Formula	Space group	Case	Functional	Site-averaged isomer shift δ_IS (rel. to EuF3) [mm/s]
Eu3O4Br	Cmcm	151Eu Mössbauer parameters	r2SCAN meta-GGA	1.4
Eu2PdSi3	P6/mmm	151Eu Mössbauer spectrum	r2SCAN meta-GGA	-7.9
LiEu4(CN2)3I3	P6_3/mmc	151Eu Mössbauer parameters	r2SCAN meta-GGA	-12.8
EuPd2Al3	P6/mmm	151Eu Mössbauer parameters	r2SCAN meta-GGA	-6.8